Calculated properties

According to r2SCAN on HSE06 geometries, the Si_C–Ga_Si center in 4H-silicon carbide (4H polytype, Si(h) and C(k) sites, q = 0, S = 1/2, symmetry ~Cs) has a net spin on all the C atoms of 0.40 electrons, a net spin on all the Ga atoms of 0.15 electrons and a net spin on all the Si atoms of 0.45 electrons.
According to DD-r2SCAN, the V_O–Ge_Al center in α-alumina (spin-polarized, total moment 0 μB at charge state +3 and 1 μB at charge state +2, not the lowest-energy structure but a metastable one at charge state +3) (remark: one charge is never the lowest (negative U); the pair isn't bound at some charges; such values missed their lab check) has an emission width at 0 K (electron capture at charge +3) of 0.73 eV and an emission width at 0 K (hole capture at charge +2) of 0.71 eV.
At the r2SCAN+rVV10//rev-vdW-DF2 level, the reaction Al(N(CH3)2)Br* → AlBr* + N(CH3)2* on Al-terminated D023-ZrAl3(110) (remark: this method puts whole depositions too far uphill) shows a reaction energy (each species adsorbed separately) of 0.10 eV.
According to GGA-PBEsol, Rh monovacancy diffusion within the plane of the Σ3(111)[1-10] STGB in RhAl (CsCl prototype) (remark: not checked against measurements) has a segregation energy from the same defect in bulk RhAl (negative if bound) of -0.11 eV.
According to HSE06 on r2SCAN geometries, the Fd-3m silicon host with manganese impurities at 3.12% occupancy of the Si site (1.5×10²¹ cm⁻³) (periodically repeated neutral dopants, lattice constants fixed at the undoped r2SCAN values, no SOC) (remark: not checked against measurements; unreliable, as the coarse k-mesh may polarize the carriers falsely; its carriers are neither clearly free nor bound) has a spin splitting of the conduction band edge (minority minus majority) of -0.180 eV.
At the r2SCAN molecular dynamics level, the recoil ejection of Zn from the surface of bare wurtzite ZnO(10-10) (kick 50° from the outward normal at a random open azimuth to the Zn atom, which has 3 Zn-O bonds to the surface and lies 0.34 Å below the highest atom, 1.34 nm² cell at 0 K) (remark: not checked against measurements; may be off, as the trajectory didn't conserve energy well; it probably has to squeeze past another atom; from the kinematics of one elastic head-on hit from behind, so not a sputtering threshold) shows a minimum He ion energy to give the threshold recoil of 48.4 eV, a minimum Ne ion energy to give the threshold recoil of 14.6 eV, a minimum Ar ion energy to give the threshold recoil of 11.2 eV, a minimum Kr ion energy to give the threshold recoil of 10.7 eV, a minimum Xe ion energy to give the threshold recoil of 11.9 eV and a minimum electron energy to give the threshold recoil of 252 keV.
According to r²SCAN, an As_2O≡Ga• centre near the interface of Al2O3 on cation-terminated In0.5Ga0.5As(001) (0.5 Å into the In0.5Ga0.5As from interface 2, the lower cation-terminated (001) face of In0.5Ga0.5As against Al2O3, total charge 0, reaction: Ga-H → bare Ga + H on a nearby anion) (remark: one path at one site in one model; the products have a lower arrangement; not checked against measurements) has a reverse barrier of 0.24 eV and a reaction energy (final less initial state) of 0.89 eV.
At the LDA level, Zr-doped wurtzite AlN with Zr on 6.25% of cation sites and charge-compensating vacancies on 2.08% of cation sites (biaxially strained (-1%) (0001) film, single Al44Zr3N48 SQS, coherent polarization reversal through the layered hexagonal phase) (remark: not checked against measurements) shows a switching barrier of 368.2 meV per formula unit, an energy of the reversed state relative to the start, with the dopants left in place of 0.1 meV per formula unit and a spontaneous polarization (half the charge switched along c) of 131.5 μC/cm².
According to r2SCAN+rVV10//rev-vdW-DF2, AlCl3(ads) → AlCl2(ads) + Cl(ads) on Al3Ta(110) (Al termination, I precoverage 5.7 nm⁻²) (simulation cell of 1.4 nm² in the surface plane) (remark: the same calculation in rev-vdW-DF2 missed its lab check on clean surfaces' barriers; any barrier to entering the layer is left out) has an energy of the transition state relative to the gas-phase reactant of -0.59 eV.
At the r²SCAN level, the O_P–N_P center in GaP (gallium phosphide) (net charge -1 e) (remark: such values missed their lab check, which had only other elements; one k-point can split like atoms by about 0.3 eV) shows an initial-state P 2p binding-energy shift from the perfect crystal (one atom 4.6 Å from the defect's centre) of -0.73 eV, an initial-state P 2p binding-energy shift from the perfect crystal (one atom 4.9 Å from the defect's centre, the lower in value of 2 sorts there) of -0.34 eV, an initial-state P 2p binding-energy shift from the perfect crystal (one atom 4.9 Å from the defect's centre, the higher in value of 2 sorts there) of -0.20 eV, an initial-state P 2p binding-energy shift from the perfect crystal (one atom 5.1 Å from the defect's centre) of -0.20 eV, an initial-state Ga 2p binding-energy shift from the perfect crystal (one atom 5.2 Å from the defect's centre) of -0.42 eV and an initial-state Ga 2p binding-energy shift from the perfect crystal (one atom 5.3 Å from the defect's centre) of -0.41 eV.
According to rev-vdW-DF2, the band of the symmetric N-H stretch of NH2 bonded to Si (the higher in wavenumber of 2 such; one mode per cell) at the reacting site after the step N-H* + MoO2Cl2 → N-MoO2Cl* + HCl on silicon (100)-(2×1) surface with one NH2 group and one hydrogen atom per dimer and the groups lined up on one side of the row (lateral cell size 1.2 nm²) (remark: not checked against measurements; the product may have lower forms) has an infrared intensity (per cell, field normal to the surface) of 1.8 km/mol.
At the r²SCAN level, CoSi2 (cobalt disilicide) (space group Fm-3m, no. 225) (fluorite structure, (110)[001] shear, other stress components relaxed) shows a strain normal to the plane (at 1.4% shear strain) of 0.0 %, a strain normal to the plane (at 3.5% shear strain) of 0.2 %, a strain normal to the plane (at 7% shear strain) of 0.9 % and a strain normal to the plane (at 10.5% shear strain) of 1.7 %.
At the r2SCAN+rVV10 level, the band of the skeletal bend at N bonded to two C, Ru and Ta (mixed with the Ta-N stretch of N bonded to two C, Ru and Ta; rock of CH3 bonded to N; the higher in wavenumber of 2 such; 2 modes per cell) at the reacting site after the step Ta(NMe2)5 → Ta(NMe2)4* + NMe2* on clean Ru(0001) (lateral cell size 1.0 nm²) (remark: such values missed their lab check in r2SCAN+rVV10; the product may have lower forms) shows a harmonic wavenumber (intensity-weighted mean) of 550 cm-1 and a harmonic wavenumber with D in place of H of 477 cm-1.
According to HSE06 ΔSCF on r2SCAN geometries, F on O's site next to Na on Sn's site in alpha-SnO (space group P4/nmm) (charge 0, atom: Na with 1 F at 2.22 Å and 3 O at 2.27 to 2.35 Å, part of the defect) (remark: such values missed their lab check, which had only other elements) has a core-level Na 1s binding-energy shift (relative to Na on Sn's site at charge -1) of 0.39 eV.
At the HSE06 ΔSCF on r2SCAN geometries level, the O atom (of those within 4 Å) whose 1s level changes most at interstitial H (charge -1) in a-In–Ga–Zn–O with cation ratio In:Ga:Zn = 5:1:3 (remark: not checked against measurements; a learned potential made the glass; some sites include a lasting rearrangement of the glass; most sites probably have a lower form) shows a scatter (1σ) of the core-level O 1s binding-energy shift (over 24 sites) of 0.38 eV.
According to harmonic transition-state theory on rev-vdW-DF2, the reaction Rh(acac)(cod)* → Rh(cod)* + acac* on Rh(111) precovered with 2.5 CH3 per nm² (1.57 nm² cell, acac: acetylacetonate, cod: 1,5-cyclooctadiene) (remark: this method missed its lab check on clean surfaces' barriers; the layer rearranges into a higher form than its reference, and a lower one may exist; the search may have missed a lower arrangement of the layer; any barrier to entering the layer is left out; DFT didn't follow the whole path; may be too fast, as any rise to the separated fragments isn't counted) has a log10 of the reaction probability per collision from the gas (300 °C, if the layer doesn't block it) of 0.0.
At the HSE level, defect complex V_O + 2 H near the heterointerface of an amorphous La2O3 film on amorphous SiO2 (0.5 Å deep in a-La2O3, measured from interface 1) (remark: one site in one model; a nearby site is lower; a lower state of another sort isn't counted; includes a wider rearrangement of the stack; a lower structure may be missing; the passivant doesn't stay bonded at the defect; an unsure charge correction; not checked against measurements) shows a binding energy (positive if bound) relative to 2 free H atoms (Fermi level at the VBM of amorphous La2O3) of 10.95 eV and a binding energy (positive if bound) relative to 2 free H atoms (Fermi level at mid-gap of amorphous La2O3) of 6.23 eV.
According to r2SCAN-D4/SMD//B3LYP-D4, the H2F3⁻-induced splitting of the Si–N bond of the water-solvated silicon nitride cluster Si(NHSiH3)(NH2)2-NH2 (3 additional explicit H₂O, etchant at 1 mol L⁻¹, associative reaction path) (remark: this method missed its lab check) has a Gibbs energy of the reactant complex relative to the separated reactants (25 °C) of -15.7 kJ/mol, a Gibbs energy of the first transition state relative to the separated reactants (Si-F forms, 25 °C) of 10.4 kJ/mol, a Gibbs energy of the first intermediate relative to the separated reactants (adduct, 25 °C) of -53.9 kJ/mol, a Gibbs energy of the second intermediate relative to the separated reactants (adduct, 25 °C) of -55.2 kJ/mol, a Gibbs energy of the second transition state relative to the separated reactants (Si-N breaks and H transfer, 25 °C) of -28.0 kJ/mol and a Gibbs energy of the product complex relative to the separated reactants (25 °C) of -111.9 kJ/mol.
At the HSE06 ΔSCF on r2SCAN geometries level, O on S's site next to Ta on Mo's site in 2H-MoS2 (space group P63/mmc) (2H polytype, at the measured lattice, charge -1, atom: Ta with 1 O at 2.06 Å and 5 S at 2.44 to 2.45 Å, part of the defect) (remark: such values missed their lab check, which had only other elements; the frozen core may make Ta's shifts 10 to 20% too large) shows a core-level Ta 4f binding-energy shift (relative to Ta on Mo's site at charge -1) of 0.26 eV.
At the GGA-PBEsol level, monoclinic P21/c HfO2 co-doped with Sc (6.25%) and P (6.25%) on the cation sublattice (no applied stress, one SQS realization with cell contents Hf28Sc2P2O64) (remark: not checked against measurements) shows an energy relative to the polar Pca21 phase of -68.9 meV per formula unit.
According to r²SCAN, Mn_Ni at the Σ5 (210)[001] STGB of CsCl-type NiAl (solute swapped for a Ni atom 2.7 Å from the plane of the boundary, one per 0.73 nm² of boundary area) (remark: not checked against measurements) has a segregation energy from a substitutional site in bulk NiAl (negative if bound) of -0.30 eV.
At the r²SCAN level, the V_Ni–C_i center in Ni3Si (trinickel silicide) (space group Pm-3m, no. 221) (remark: not checked against measurements) shows a formation energy relative to that of C's most stable site (extreme Ni-rich limit, where a native defect costs no energy) of 1.21 eV, a formation energy relative to that of C's most stable site (extreme Si-rich limit, where a native defect costs no energy) of 0.68 eV and a formation energy relative to that of C's most stable site (chemical potentials midway between their two extremes) of 0.95 eV.
According to PBEsol on HSE06 geometries, the Li_Al–Hf_Al center in AlN (aluminum nitride) (charge 0, spin 1/2, about C1 symmetry, nucleus: Al with 4 N at 1.87 to 1.89 Å, 1.89 Å from the atom with the most spin, the lower in isotropic coupling's size of 2 such) (remark: the sign means little, as η is near 1) has a quadrupole coupling eQVzz/h of ²⁷Al of 2.60 MHz.
According to r2SCAN+rVV10, the reaction Ge2H6(g) + Cl* → GeH3* + GeH3Cl(g) (exchange with a surface group; the two bonds swap partners) at a surface Ge atom on Ge(001)-(2×1)-Cl surface (2.56 nm² slab cell) (remark: not checked against measurements; a higher saddle may lie on the way; the saddle covers only a later part of the step) has an activation barrier (from the adsorbed state) of 1.94 eV, a transition-state energy (relative to the separated reactants) of 1.70 eV and an overall barrier (largest rise from any state to a later one, desorption included) of 1.94 eV.